Calculated properties

RPBE run on interstitial C at the asymmetric 22° grain boundary (10 -9 -1 7)/(5 -11 6 7) in hcp Ru, site ranked 42 of 101 from the most stable by a learned potential, 0.84 solute atoms per nm² (remark: not checked against measurements; the solute changed the boundary's structure) finished: E_seg relative to the most stable site in bulk Ru (negative if bound) = -0.64 eV